Computed values

r²SCAN run on scandium copper aluminum germanide (ScCuAl4Ge2) (R-3m), [0001]–[11-20] shear strain: +3.6% finished: D(E) averaged from about 0.2 eV below to about 0.2 eV above EF = 0.180 states/eV per atom, strain energy per atom = 4.619 meV per atom, shear stress = 2.289 GPa
r²SCAN run on uranium manganese germanide (UMn2Ge2) (I4/mmm), under biaxial strain of +1.2% in the (001) plane finished: D(E) averaged from about 0.2 eV below to about 0.2 eV above EF = 0.715 states/eV per atom, spin polarisation near the Fermi level = -3.56 %, highest spin moment of any atom = 3.759 Bohr magnetons
r2SCAN+SOC run on Ta3Cr2Mo4 (P-3m1), +1.5% uniaxial strain along [1-100] finished: D(E) averaged from about 0.2 eV below to about 0.2 eV above EF = 0.562 states/eV per atom
r²SCAN run on Ni-Al compound Ni3Al5 (C2/m) finished: D(E) averaged from about 0.2 eV below to about 0.2 eV above EF = 0.295 states/eV per atom
HSE run on MgGaB4 (P6/mmm) finished: D(E) averaged from about 0.2 eV below to about 0.2 eV above EF = 0.099 states/eV per atom
r²SCAN run on Ti-Ir-Bi compound Ti6IrBi (Pm-3), under 3 GPa pressure finished: D(E) averaged from about 0.2 eV below to about 0.2 eV above EF = 0.990 states/eV per atom
SCAN run on Y-Ag-Zn-Ga compound Y2AgZn4Ga3 (P-4m2) finished: D(E) averaged from about 0.2 eV below to about 0.2 eV above EF = 0.307 states/eV per atom
HSE run on barium indium antimonide (BaIn4Sb2) (C2/m), [001]–[010] shear strain: +0.75% finished: D(E) averaged from about 0.2 eV below to about 0.2 eV above EF = 0.234 states/eV per atom
mBEEF run on platinum silver fluoride (PtAgF6) (R-3), uniaxially strained by +3% along [1-100] finished: D(E) averaged from about 0.2 eV below to about 0.2 eV above EF = 1.000 states/eV per atom
r2SCAN-L run on Pt-In compound Pt7In3 (C2/m), uniaxially strained by +1.6% along [010] finished: D(E) averaged from about 0.2 eV below to about 0.2 eV above EF = 0.526 states/eV per atom
HSE run on Nb-Mn-In compound Nb6MnIn (Pm-3) finished: D(E) averaged from about 0.2 eV below to about 0.2 eV above EF = 0.483 states/eV per atom
r²SCAN run on B1 indium antimonide, under 1 GPa pressure finished: D(E) averaged from about 0.2 eV below to about 0.2 eV above EF = 0.595 states/eV per atom, average Fermi velocity = 9.919 10⁵ m/s
GGA-PBEsol run on Y-Cu-Zn compound Y4CuZn (P4/mmm), keeping the Y4AgZn lattice finished: D(E) averaged from about 0.2 eV below to about 0.2 eV above EF = 1.355 states/eV per atom
BEEF-vdW run on Ni-Cu-Sn compound NiCu2Sn4 (C2/m) finished: D(E) averaged from about 0.2 eV below to about 0.2 eV above EF = 0.353 states/eV per atom
DFT-LDA run on Mn-Fe-Ni compound MnFeNi2 (Pmmm), uniaxially strained by +1.5% along [001] (remark: not the ground state) finished: D(E) averaged from about 0.2 eV below to about 0.2 eV above EF = 1.344 states/eV per atom, average Fermi velocity = 2.131 10⁵ m/s, spin polarisation near the Fermi level = 34.34 %, highest spin moment of any atom = 2.318 Bohr magnetons
optB88-vdW+SOC run on Sc-Co-Ni-Zn compound Sc4Co2NiZn (R-3m) finished: D(E) averaged from about 0.2 eV below to about 0.2 eV above EF = 0.722 states/eV per atom
GGA-PBEsol run on MgCd2Cu2O5 (Cm) (remark: not the ground state) finished: D(E) averaged from about 0.2 eV below to about 0.2 eV above EF = 0.325 states/eV per atom, spin polarisation near the Fermi level = -35.34 %, highest spin moment of any atom = 0.533 Bohr magnetons
r2SCAN+SOC run on MoRh6Ga (P4/mmm), +2.4% uniaxial strain along [100] finished: D(E) averaged from about 0.2 eV below to about 0.2 eV above EF = 0.633 states/eV per atom
OFR2 run on titanium niobium boride (Ti2Nb2B3) (R-3m), keeping the Ti2Nb2C3 lattice finished: D(E) averaged from about 0.2 eV below to about 0.2 eV above EF = 0.710 states/eV per atom
r2SCAN-L run on Hf-Ta-Bi compound Hf2Ta3Bi4 (Cm), keeping the Hf2Ta3Sb4 lattice finished: D(E) averaged from about 0.2 eV below to about 0.2 eV above EF = 0.580 states/eV per atom
r²SCAN run on Zr4PSe5 (C2/m), under biaxial strain of +1.6% in the (001) plane finished: D(E) averaged from about 0.2 eV below to about 0.2 eV above EF = 0.349 states/eV per atom, strain energy per atom = 5.896 meV per atom, half-trace of the in-plane stress tensor (compression negative) = 2.440 GPa
GGA-PBEsol run on Sr-Pd-Pb compound SrPdPb3 (I4mm) (remark: doubtful) finished: D(E) averaged from about 0.2 eV below to about 0.2 eV above EF = 0.366 states/eV per atom
r²SCAN run on InGaAsSb (P4/mmm) finished: D(E) averaged from about 0.2 eV below to about 0.2 eV above EF = 0.545 states/eV per atom, average Fermi velocity = 8.189 10⁵ m/s
vdW-DF2 run on Fe-Co-Cu compound Fe3Co3Cu4 (P3m1) finished: D(E) averaged from about 0.2 eV below to about 0.2 eV above EF = 0.873 states/eV per atom, spin polarisation near the Fermi level = -38.05 %, highest spin moment of any atom = 2.209 Bohr magnetons